r²SCAN+rVV10 gives the (310) face of manganese tin telluride (MnSn15Te16) [Im-3m] a surface energy γ of 0.38 J/m². r2SCAN predicts that rhodium germanide (Rh3Ge) [I4/mcm] has a particle elongation (Gibbs–Wulff construction) of 1, a flatness of the crystal's equilibrium form of 1.01, a dominant facet family's share of the equilibrium crystal shape (ECS) area of 45 %, a surface energy weighted by Wulff facet area fractions of 1.952 J/m², a formation energy of a 5 nm nanoparticle of -0.098 eV atom⁻¹ and a sphericity of the Wulff shape of 0.96. HSE06 gives rubidium barium ruthenium oxide (RbBa7Ru16O48) [P-31m] a theoretical electronic band gap of 0.00 eV. HSE06 gives La2O2Se [P-3m1] a theoretical electronic band gap of 3.39 eV.